{"compound": "InAgTeSe", "space_group": "Pc", "system": "P1 order with 50% unlike pairs", "method": "DFT-PBEsol", "configurational energy (I212121 ordering taken as zero) [meV per atom]": 3.819}
{"compound": "TiSSe", "space_group": "C2", "system": "C2 order", "method": "hybrid DFT (HSE06)", "remark": "doubtful: it includes the strain energy of another functional's geometry", "configurational energy (I212121 ordering taken as zero) [meV per atom]": 0.388}
{"compound": "AlCuSTe", "space_group": "Ama2", "method": "rVV10", "remark": "doubtful: it includes the strain energy of another functional's geometry", "configurational energy (I212121 ordering taken as zero) [meV per atom]": 40.23}